formula	space group	case	theory	remark	result
NbRuPt$_{2}$	P4/mmm, no. 123	Cu$_{\mathrm{Pt}}$ center, doped with 12.5% copper	r2SCAN-L	-	density of electronic states g(E) within roughly 0.4 eV on either side of the Fermi level 0.539 states/eV per atom
V$_{2}$Te$_{3}$	-	Bi$_{\mathrm{Te}}$ center (site 1 of 3) in a sheet, doped with 8.33% bismuth	BEEF-vdW	doubtful	work function Φ 4.69 eV
Cd$_{2}$HgSe$_{2}$Te	P3m1, no. 156	(11$\bar{2}$0) slab, 4.4-Å-thick slab	HSE06	-	calculated bandgap energy 2.49 eV
ordered Hf$_{0.5}$Zr$_{0.5}$Ir$_{2}$	F$\bar{4}$3m, no. 216	-	PBEsol	-	volume per atom 16.4 Å^3/atom